Calculated properties

| Crystal | Symmetry | System | Method | Remark | Result |
|---|---|---|---|---|---|
| H1 Li1 S1 | No. 26 | uniaxial strain ∥ [010]: -1% | GGA-PBEsol | - | longest H bond length in the first coordination shell 1.359 angstrom; avg. transverse strain ε_T 0.181 % |
| H2 Li2 O5 Se1 | No. 4 | uniaxial strain ∥ [001]: -1.6% | GGA-PBEsol | - | longest H bond length in the first coordination shell 0.996 angstrom; avg. transverse strain ε_T 0.476 % |
| F2 H1 P1 | No. 19 | - | r2SCAN+D3(BJ) | - | longest H bond length in the first coordination shell 1.409 angstrom |
| Cd1 F3 H1 Mg1 | No. 63 | (001) plane strained biaxially by +1.5% | GGA-PBEsol | - | longest H bond length in the first coordination shell 1.793 angstrom; strain perpendicular to the (001) plane -1.552 % |
| Cl1 H1 O1 Ti1 | No. 25 | - | GGA-PBEsol | - | longest H bond length in the first coordination shell 0.995 angstrom |
| H2 Mn1 O2 | No. 12 | uniaxial strain ∥ [100]: +2% | rev-vdW-DF2 | - | longest H bond length in the first coordination shell 0.980 angstrom; avg. transverse strain ε_T -0.596 % |
| TiFeH2 | Cmmm | -2.4% biaxial strain in the (001) plane | GGA-PBE | - | longest H bond length in the first coordination shell 1.941 angstrom |
| F1 H3 Hg1 Mg1 | No. 38 | P = 2 GPa | GGA-PBEsol | - | longest H bond length in the first coordination shell 2.056 angstrom; relative volume change -4.378 % |
| Al1 H3 O3 | No. 19 | (001) plane strained biaxially by +1% | GGA-PBE | - | longest H bond length in the first coordination shell 1.000 angstrom; strain perpendicular to the (001) plane -0.189 % |
| H2 K1 O3 P1 Te1 | No. 8 | uniaxial strain ∥ [010]: +1.2% | r²SCAN | - | longest H bond length in the first coordination shell 1.017 angstrom; avg. transverse strain ε_T -0.384 % |
| hafnium zirconium titanium hydride Hf2ZrTi3H6 | No. 6 | uniaxial strain ∥ [001]: +2.4% | GGA-PBE | - | longest H bond length in the first coordination shell 2.405 angstrom; avg. transverse strain ε_T -0.678 % |
| H4 Mg1 O4 Zn1 | No. 10 | +2.4% equibiaxial strain in (100), other strain components zero | PBE+D3(BJ) | doubtful | longest H bond length in the first coordination shell 0.974 angstrom |
| copper bismuth hydride CuBiH4 | No. 65 | - | PBE+D3(BJ) | - | longest H bond length in the first coordination shell 2.151 angstrom |
| H2 K1 Li1 O2 | No. 6 | (100) plane strained biaxially by -3% | GGA-PBE | - | longest H bond length in the first coordination shell 0.973 angstrom; strain perpendicular to the (100) plane 2.407 % |
| Fe1 H2 Mn1 O4 | No. 26 | - | r²SCAN | - | longest H bond length in the first coordination shell 0.994 angstrom |
| CoSnH3 | Cmcm | +3% uniaxial strain along [001] | PBE+D3(BJ) | - | longest H bond length in the first coordination shell 1.613 angstrom; avg. transverse strain ε_T -0.489 % |
| Al1 H2 Sc1 Te2 | No. 25 | P = 16 GPa | GGA-PBEsol | - | longest H bond length in the first coordination shell 1.923 angstrom; relative volume change -18.17 % |
| vanadium hydride V2H | No. 12 | (001) plane strained biaxially by +1.5% | GGA-PBE | - | longest H bond length in the first coordination shell 1.799 angstrom; strain perpendicular to the (001) plane -1.411 % |
| Li2ZnTiH8 | P-1 | - | GGA-PBEsol | - | longest H bond length in the first coordination shell 2.332 angstrom |
| europium hydride EuH2 | No. 62 | (001) plane strained biaxially by -1.5% | GGA-PBEsol | - | longest H bond length in the first coordination shell 2.892 angstrom; strain perpendicular to the (001) plane 1.008 % |
| goethite (HFeO2) | No. 62 | (010) plane strained biaxially by +1% | GGA-PBE | - | longest H bond length in the first coordination shell 0.988 angstrom; strain perpendicular to the (010) plane -0.509 % |
| Co1 H2 O5 Se1 | No. 15 | (001) plane strained biaxially by -1% | GGA-PBE | - | longest H bond length in the first coordination shell 1.001 angstrom; strain perpendicular to the (001) plane 0.679 % |